Calculated properties

nitrogen substituting for oxygen near the interface of amorphous HfO<sub>2</sub> on amorphous In<sub>3</sub>GaZn<sub>2</sub>O<sub>8</sub>, distance from interface 1 into the amorphous In<sub>3</sub>GaZn<sub>2</sub>O<sub>8</sub>: 0.5 Å by HISS (remark: one site in one model; includes a wider rearrangement of the stack; the same calculation in HSE06 missed its lab check) → (+5/0) charge transition level above the a-In<sub>3</sub>GaZn<sub>2</sub>O<sub>8</sub> VBM 2.01 eV